DFT results

tetragonal SnSe2 (tin diselenide) [I-42d, no. 122] by r2SCAN meta-GGA -> heat of formation -0.39 eV/atom [observed: SnSe2 (P-3m1): formation enthalpy -0.4308 eV/atom (298 K)]
orthorhombic Ba2Mg2SeS3 [Pmm2, no. 25] by rev-vdW-DF2 -> calculated energy band gap 2.04 eV
zincblende zinc telluride, under +6.75% shear between [001] and [110] by DFT (PBEsol) (remark: doubtful) -> mean clamped-ion dielectric constant 9.172, static refractive index n(0) averaged over directions 3.029 [observed: unstrained ZnTe (F-43m): electronic permittivity 7.28 (300 K); unstrained ZnTe (cubic, point group -43m, F-43m): refractive index 3.01 (single crystal, at 616 nm)]
BaMgTe2 [Cm] by r2SCAN meta-GGA -> average volume per atom 34.2 Å³/atom
monoclinic Cd5ZnSe3STe2 [Cm, no. 8] by PET-MAD-S 1.6+D3(BJ) (machine-learned potential) -> polycrystalline transverse sound velocity 1.664 km/s, Debye temperature from elastic wave velocities 182.2 K
tetragonal MgGdPtGe2 [I-4m2, no. 119] by PBEsol+SOC -> density of states within about 0.2 eV of the Fermi energy 0.327 states/eV per atom, largest local magnetic moment (spin contribution) 6.732 μB, largest single-atom μ_orb (magnitude) 0.091 μB
cubic KLi3O2 [Pn-3m, no. 224] by HSE06 hybrid DFT (remark: doubtful: the cell and its end members may not have kept one structure) -> energy relative to the composition-weighted average of Li2O and K2O in their Fm-3m forms 480.6 meV per atom
rhombohedral ZnAlPSe [R3m, no. 160], +1.6% equibiaxial strain in (0001) by PET-OMAD-S (machine-learned potential) -> strain energy 5.148 meV per atom, average in-plane normal stress (+ tensile, − compressive) 2.360 GPa
monoclinic V2Ga3 [C2/m, no. 12], lattice parameters set to V2Al3 values by DFT-LDA -> calculated energy band gap 0.00 eV
trigonal W3VN4 [P3m1, no. 156] by DFT (PBEsol) -> heat of formation -0.41 eV/atom
triclinic YZr4O9 [P1, no. 1], pressure: 2.5 GPa by MS-PBEl -> density of states within about 0.4 eV of the Fermi energy 0.283 states/eV per atom
rhombohedral Tl2FBr [R-3m, no. 166] by SG4 -> effective mass of electrons 0.27 m_e
rhombohedral SrPdF6 [R-3m, no. 166] by SCAN -> calculated energy band gap 2.66 eV
cubic Rh3Zn [Pm-3m, no. 221] by r2SCAN meta-GGA -> heat of formation -0.13 eV/atom
Mg2Cd3Se5 [I-4m2], +0.5% biaxial strain in the (001) plane by r2SCAN meta-GGA -> lowest optical-branch frequency at the BZ center (negative for an imaginary mode) 37.35 cm⁻¹, mean clamped-ion dielectric constant 5.421, static refractive index n(0) averaged over directions 2.328
trigonal PdAuIn2 [P-3m1, no. 164], -1.5% equibiaxial strain in (0001) by r2SCAN-L -> density of states within about 0.2 eV of the Fermi energy 0.488 states/eV per atom, Fermi velocity averaged over the Fermi surface 8.145 10⁵ m/s, strain energy 3.255 meV per atom, average in-plane normal stress (+ tensile, − compressive) -1.534 GPa